Computed values

V_O near the interface of SiO₂ on Si₀.₇₅Ge₀.₂₅(110), Si₀.₇₅Ge₀.₂₅ lattice-matched in plane to Si, 2.6 Å from interface 2 in a-SiO₂, coordinated by 2 Si
functional: TASK
remark: one site in one model; shallow levels aren't counted
lowest-energy charge state over the entire Si₀.₇₅Ge₀.₂₅ bandgap: 0.00 e